Calculated properties

Crystal	Symmetry	Method	Result
V5WRu2 intermetallic	I4/mmm	r2SCAN	shear modulus 101 GPa; Young's modulus 269 GPa; Poisson ratio 0.32; density 9.82 g/cm³; hydrostatic bulk modulus 253 GPa; universal anisotropy index 0.26
strontium copper neptunium sulfide (SrCuNpS3)	Cmcm	r2SCAN	mean Bader basin volume (Sr) 19.1 Å³; mean Bader basin volume (Cu) 13.4 Å³; mean Bader basin volume (Np) 20.3 Å³; mean Bader basin volume (S) 28.0 Å³
Zn4Al5 intermetallic	I4/mmm	r2SCAN	reflectance (450 nm) 87 %; reflectance (550 nm) 82 %; reflectance (633 nm) 72 %; reflectance (650 nm) 71 %
C14H16Cu2I2N2S	P-1	r2SCAN+rVV10	electrons per atom (filled shells, N 2p) 3.2; band centre from the valence band top (filled shells, N 2p) -5.63 eV; electrons per atom (filled shells, H 1s) 0.6; band centre from the valence band top (filled shells, H 1s) -6.82 eV; electrons per atom (filled shells, Cu 3d) 9.8; band centre from the valence band top (filled shells, Cu 3d) -1.54 eV